Simulation summary

Calculations on a Si_Hf center (site 2 of 2) in hafnium zirconium oxide (Hf3ZrO8) [P-4m2] (8.33% Si doping) with DFT-PBEsol yield a calculated widest gap near the Fermi level of 4.186 eV and a calculated gap between filled and empty levels of 4.186 eV.